Computed values

PBEsol run on AgScP2S6 monolayer isostructural with monolayer CuInP2S6, P up, relaxed from a polar starting geometry (remark: not checked against measurements; it has no polar well) finished: calculated E_gap = 1.9 eV
optB86b-vdW run on a bilayer of H-MoSeTe (Se-Mo-Te from the bottom) on H-MoSeTe (Te-Mo-Se from the bottom) in AbA BaB stacking, sites lettered from the bottom, anions in capitals (remark: not checked against measurements) finished: calculated E_gap = 0.7 eV